Computed values

Crystal  Symmetry  System  Theory  Mean specific surface energy [J m⁻²]  Average isotropic surface stress (positive = tensile) [N/m]
MnFe5  Amm2  (102) surface, ending in MnFe over Fe and, on the other side, ending in 2 Fe over Fe  DFT (r2SCAN)  2.30  0.7
β-Ti<sub>3</sub>Au  Pm-3n  (110) face, Ti-terminated, with Ti and Ti beneath and, on the other side, Au-terminated, with Ti beneath  DFT (r2SCAN)  2.33  1.9